tetragonal CaNi₅Ge₃ [No. 127]; r2SCAN meta-GGA; worst-axis resistivity scaling figure of merit ρ0 × λ: 49.5 ×10⁻¹⁶ Ω m²